First-principles data

Within LDA, monoclinic ordered Sn<sub>0.25</sub>Si<sub>0.25</sub>Ge<sub>0.5</sub> (space group Pm) (remark: doubtful: it includes the strain energy of another functional's geometry) is found to have an excess enthalpy over a mechanical mixture of R3m SnGe<sub>3</sub> and R3m SnSi<sub>3</sub> of 3.502 meV atom⁻¹.